1. (010)-oriented La$_2$Mn$_2$CGe$_2$ surface in C2/m, film 10.2 angstroms in thickness: SOGGA (remark: doubtful) average DOS within approximately ±0.2 eV of the Fermi level 0.735 states/eV per atom, spin polarization near E$_F$ -3.16 %, largest on-site spin moment 2.606 μ_B
2. (110)-oriented FeCoPt$_4$Ni$_4$ surface in P4mm, film 3.8 angstroms in thickness: DFT-r2SCAN average DOS within approximately ±0.2 eV of the Fermi level 0.769 states/eV per atom, largest on-site spin moment 3.395 μ_B
3. (100)-oriented ScGeTe surface in P4/nmm, film 13.4 angstroms in thickness: DFT-HSE06 average DOS within approximately ±0.2 eV of the Fermi level 0.446 states/eV per atom
4. TiTe$_2$ in P6$_3$mc: DFT (LDA) average DOS within approximately ±0.2 eV of the Fermi level 0.530 states/eV per atom